Computed values

aq. reaction producing SiF2(OH)(GeH3) + H2 from SiHF2(GeH3) + H2O, purely implicit solvation in pure water, undissociated molecules at 1 M / LC-ωPBE-D3(BJ)/SMD//B3LYP-D4 (remark: checked against only a few measurements) / Gibbs free energy of reaction at 25 °C: -90.8 kJ/mol
TiCp(NMe2)3 adsorbed on α-cristobalite SiO2(101) with 4.9 single silanols per nm², molecularly adsorbed at 0.61 per nm² / r2SCAN+rVV10 (remark: this method missed its lab check) / adsorption energy E_ads (negative = exothermic): -1.07 eV
amorphous phase of In-Ga-Zn-O with 1:1:4 cation stoichiometry, Zn atom (bonded to 4 O; to 5 O without the defect; 2.48 Å from the defect) at an O vacancy (charge +2; the missing O was bonded to 1 In and 3 Zn; nearest metals In at 1.6 Å, Zn at 2.5 Å, Zn at 2.5 Å, Zn at 2.7 Å and Ga at 3.0 Å) / r2SCAN meta-GGA (remark: such values missed their lab check; a learned potential made the glass) / QCC C_Q for Zn-67: 39.9 MHz / EFG asymmetry parameter η: 0.32
amorphous InGaZnO4 quenched at 270 K/ps, Ga atom (bonded to 4 O at 1.78 to 2.01 Å), defect-free quenched configuration #1 / HSE06 on r2SCAN geometries (remark: such values missed their lab check; a learned potential made the glass) / C_Q(⁷¹Ga): 37.1 MHz
tetragonal CuAl2 in I4/mcm, Zn-for-Cu substitution / PBEsol on r2SCAN geometries (remark: not checked against measurements) / solution energy of Zn relative to bulk Zn and bulk Cu: 0.57 eV
interstitial hydrogen near the interface of SiO2 with Si0.75Ge0.25(001) pseudomorphically strained to Si, 1.9 Å deep in the amorphous SiO2 measured from interface #2, number of bonds: 1 to O for charge +1 e, 1 to Si for charge -1 e / HSE06 hybrid DFT (remark: one site in one model; shallow levels aren't counted; a lower state of another sort isn't counted; its depth differs with its charge) / lowest-energy charge state with the Fermi level at the Si0.75Ge0.25 valence band edge: 1 e / most stable defect charge when the Fermi energy is at the bottom of the Si0.75Ge0.25 conduction band: -1 e
vacuum-separated Hf0.5Zr0.5O2 (100) slab containing 6 cation layers and constructed from the monoclinic structure (space group P21/c), layer-by-layer Hf/Zr alternation, 2 O-to-NH substitution(s) per surface in a 27 Å² cell / r2SCAN+rVV10 (remark: not checked against measurements; sensitive to the arrangement of H; the k-mesh can miss a band edge) / IP (average of both sides): 5.78 eV / electron affinity referenced to the mean vacuum level of the two surfaces: 1.83 eV / calculated energy gap (counting any surface states): 3.94 eV
second intermediate in the aqueous cleavage of the Si-O bond of SiF3-OSi(OH)F2 (a cluster model of SiO2) by water, 3 further explicit waters, in pure water, associative path; at this point: adduct / ωB97M-V/SMD//B3LYP-D4 / Wiberg bond order between the central Si and the leaving O: 0.64 / IAO charge on the central Si atom: 2.02 e / leaving-oxygen IAO charge: -1.03 e
CH3N(CH3)CH2CHN(CH2)CH2(ads) → CH2CHN(CH2)CH2(ads) + N(CH3)2(ads) on NiSi2(111) with Si termination / rev-vdW-DF2 (remark: this method missed its lab check) / barrier height from the adsorbed reactant to the transition state: 0.96 eV
H-atom loss on electron ionization of gaseous BH2Br (products: BHBr⁺ + H + 2 e⁻) / B2GP-PLYP-D3(BJ)//ωB97X-D3(BJ) (remark: not checked against measurements) / 0 K thermochemical limit for the reaction: 11.78 eV
tetragonal Ti2ReB2 in P4/mbm, r2SCAN-relaxed structure / r2SCAN + Boltzmann transport with a constant mean free path (remark: this method missed its lab check; a component's sign depends on the scattering that is assumed; the bands' parts of the mean Hall coefficient nearly cancel, so unequal scattering could change even its sign; so anisotropic that a polycrystal's value can lie far from the mean) / ordinary low-field Hall coefficient RH for B ∥ a at 295 K (negative for electrons): -0.179 ×10⁻¹⁰ m³/C / low-field ordinary Hall coefficient RH at 295 K for B ∥ c: 3.93 ×10⁻¹⁰ m³/C / direction-averaged ordinary low-field Hall coefficient RH at 295 K (negative for electrons): 1.19 ×10⁻¹⁰ m³/C
the gas-phase dissociative ionization e⁻ + RuI3 → RuI2⁺ + I + 2 e⁻ / CCSD(T)//ωB97X-D3(BJ) (remark: not checked against measurements; includes a large, rough spin-orbit shift; a ground state's spin is unsure) / 0 K thermochemical limit for the reaction: 10.37 eV
bare RuAl(110), surface Ru atom (bonded to 6 Al and 4 Ru, and to F of the adsorbate; level with the adsorbate-free surface's top heavy atom; one of 4 alike) beside reacted NF3 (split into N (on Al and Ru) and 3 × F (on Al and Ru)), coverage 1.00 per nm² / r2SCAN+rVV10 (remark: other products may be lower) / smallest bond length d(Ru–Al): 2.46 Å / distance from Ru to its farthest bonded Al neighbor: 2.79 Å / lower end of the Ru–Ru bond-length range: 2.84 Å / maximum bond distance r_max(Ru–Ru): 3.13 Å / interatomic distance of the Ru-F bond (substrate to adsorbate): 2.40 Å
rutile (TiO2), Ti vacancy defect, defect charge -1, electron spin 1/2, point symmetry ~C1 / DD-PBE0 on HSE06 geometries (remark: this charge is never the stable one; the state is in doubt) / total net spin on oxygen atoms: 1.00 electrons / total net spin on titanium atoms: 0.00 electrons
a-Al2O3 (7.2 OH/nm²), reaction O-[C4H12NSi]* + MoCp2H2 → O-MoH(C5H5)2* + [C4H12NSi]H (MoCp2H2 = bis(cyclopentadienyl)dihydridomolybdenum) at a full inhibitor layer of bis(dimethylamino)dimethylsilane (bound by SiMe2(NMe2)2 + H* → SiC4H12N* + C2H7N; 1.8 per nm²), in-plane cell area 1.11 nm² / ωB97M-V//r2SCAN+rVV10 (remark: not checked against measurements; one patch of a glass that a learned potential made; the slab has a lower form) / reaction energy from the separated reactants to the adsorbed products: 1.40 eV
Σ5 (210)[001] symmetric tilt grain boundary in L12 Al3Sc / RPBE (remark: not checked against measurements) / GBE (grain boundary energy): 0.788 J/m²